Calculations on the neutral V(Sn) defect in α-SnO ((001) biaxial strain ε = -0.75%, 32-atom cell, O-rich limit) with PBE+D3(BJ) yield a formation energy E_f of -0.57 eV.
Calculations on the neutral V(Zn) defect in B2 AuZn (supercell of 32 atoms, under zinc-rich conditions) with PET-OMAD-S (machine-learned potential) yield a formation energy E_f of 0.79 eV.
With DFT-PBE, we obtain for the neutral V(Ta) defect in sulvanite-type Cu₃TaSe₄ (32-site supercell, all Δμ = 0 relative to the elemental phases) a formation energy E_f of 5.03 eV.
With PET-OMat-S (machine-learned potential), we obtain for the neutral Niᵢ defect in G-phase Ti₆Ni₁₆Ge₇ (29-site supercell, all Δμ = 0 relative to the elemental phases) a formation energy E_f of -0.33 eV.
With DFT (LDA), we obtain for a neutral Sn-on-Ti antisite in TiSnS3Se (P3m1) (24-atom cell, from the pure elements) (remark: doubtful: it includes the strain energy of another functional's geometry) a formation energy E_f of 2.96 eV.
With DFT-PBEsol, we obtain for a neutral Ge-on-Se antisite in Ge3SSeTe (Cm) (24-atom cell, from the pure elements) a formation energy E_f of 1.52 eV.
With PET-OMat-S (machine-learned potential), we obtain for the neutral V(Nb) defect (site 3 of 3) in tantalum niobium nitride (TaNb₃N₄) (Pmm2, orthorhombic) (32-site supercell, all Δμ = 0 relative to the elemental phases) a formation energy E_f of 1.32 eV.
Calculations on the neutral V(Al) defect (site 3 of 3) in gallium aluminum oxide (GaAl₃O₆) (R3, rhombohedral) (70-site supercell, all Δμ = 0 relative to the elemental phases) with DFT-PBEsol (remark: doubtful: it includes the strain energy of another functional's geometry) yield a formation energy E_f of 12.31 eV.
With DFT-r2SCAN, we obtain for the neutral V(P) defect (next to 3 Al and 1 In) in indium aluminum phosphide (In₂AlP₃) (P3m1, trigonal) (24-site supercell, all Δμ = 0 relative to the elemental phases) a formation energy E_f of 3.83 eV.
Calculations on a neutral Sb interstitial in half-Heusler IrMnSb (F-43m) (24-atom cell, from the pure elements) with RPBE (remark: doubtful: it includes the strain energy of another functional's geometry) yield a formation energy E_f of 2.27 eV.
With SevenNet-0+D3(BJ) (machine-learned potential), we obtain for the neutral V(Al) defect in indium aluminum oxide (InAlO₃) (R32, rhombohedral) (40-site supercell, all Δμ = 0 relative to the elemental phases) a formation energy E_f of 11.35 eV.
Calculations on a neutral In vacancy (site 2 of 2) in Sc3In2AlN6 (P4mm) (48-atom cell, from the pure elements) with DFT-PBE (remark: doubtful) yield a formation energy E_f of 4.06 eV.
Calculations on the neutral V(Cu) defect in copper silver aluminum selenide (CuAgAl₂Se₄) (I4̄, tetragonal) (32-site supercell, all Δμ = 0 relative to the elemental phases) with DFT-PBEsol yield a formation energy E_f of 0.62 eV.
Calculations on the neutral V(In) defect in Nb₂InC MAX phase (32-site supercell, all Δμ = 0 relative to the elemental phases) with DFT-PBE yield a formation energy E_f of 2.05 eV.
With PET-OMat-S (machine-learned potential), we obtain for a neutral Si vacancy (site 1 of 2) in Na2Si2Se5 (Cmcm) (36-atom cell, from the pure elements) a formation energy E_f of 2.92 eV.
Calculations on the neutral V(S) defect (site 3 of 3) in Zn₄S₃Se (P3m1, trigonal) (32-site supercell, all Δμ = 0 relative to the elemental phases) with PBEsol+D3 (remark: doubtful: it includes the strain energy of another functional's geometry) yield a formation energy E_f of 4.31 eV.
Calculations on the neutral Nᵢ defect in BC₂N (P222₁, orthorhombic) (biaxially strained by -0.8% in the (010) plane, supercell of 64 atoms, pure-element chemical potentials) with DFT-r2SCAN yield a formation energy E_f of 8.15 eV.
With DFT-r2SCAN, we obtain for the neutral V(N) defect (next to 3 Cr and 3 Hf) in hafnium zirconium chromium nitride (HfZrCrN₃) (P3m1, trigonal) (36-site supercell, all Δμ = 0 relative to the elemental phases) (remark: doubtful: it includes the strain energy of another functional's geometry) a formation energy E_f of 2.92 eV.
With DFT (LDA), we obtain for the neutral Si(Ti) defect in titanium tantalum silicide (TiTaSi₄) (Amm2, orthorhombic) (30-site supercell, all Δμ = 0 relative to the elemental phases) (remark: doubtful: it includes the strain energy of another functional's geometry) a formation energy E_f of 3.84 eV.
Calculations on a neutral Ga vacancy in GaAlP2 (P-4m2) (32-atom cell, from the pure elements) with AM05 (remark: doubtful: it includes the strain energy of another functional's geometry) yield a formation energy E_f of 4.61 eV.
Calculations on a neutral O vacancy in Ge2N2O (Cm) (30-atom cell, from the pure elements) with DFT-PBEsol (remark: doubtful: it includes the strain energy of another functional's geometry) yield a formation energy E_f of 3.23 eV.
With SCAN, we obtain for the neutral V(Si) defect (site 2 of 5) in SnSi₅Ge₆ (Pm, monoclinic) (24-site supercell, all Δμ = 0 relative to the elemental phases) (remark: doubtful) a formation energy E_f of 2.54 eV.
Calculations on the neutral V(In) defect in indium gallium oxide (InGaO₃) (P6₃/mmc, hexagonal) (30-site supercell, all Δμ = 0 relative to the elemental phases) with DFT (LDA) (remark: doubtful: it includes the strain energy of another functional's geometry) yield a formation energy E_f of 9.57 eV.
With DFT-PBEsol, we obtain for the neutral V(S) defect (site 1 of 4) in 8H-ZnS (supercell of 48 atoms, under sulfur-rich conditions) a formation energy E_f of 3.63 eV.